Calculated properties

[vdW-DF2] RuNi5Cu2 (Immm): mean density of states in a window of roughly ±0.4 eV centred on EF = 1.433 states/eV per atom, degree of spin polarisation around EF = -13.33 %, largest local magnetic moment (spin contribution) = 0.533 Bohr magnetons